{"compound": "SrMg2Ir2", "system": "(100) film, around 11 Å in thickness, indices relative to the ordered structure's axes, outermost Ir exchanged for Co", "method": "DFT-r2SCAN", "WF [eV]": 3.41}
{"compound": "InBi", "space_group": "I4/m", "system": "(100) surface, 12.0 Å film", "method": "DFT (LDA)", "WF [eV]": 4.23}
{"compound": "tetragonal Pb8Te (001)", "space_group": "I4/mmm, #139", "system": "film thickness 7.5 Å", "method": "HSEsol", "WF [eV]": 3.90}
{"compound": "La3Cu4P4O2", "space_group": "I4/mmm", "system": "(101) surface, 7.9 Å film", "method": "r2SCAN+rVV10", "WF [eV]": 4.26}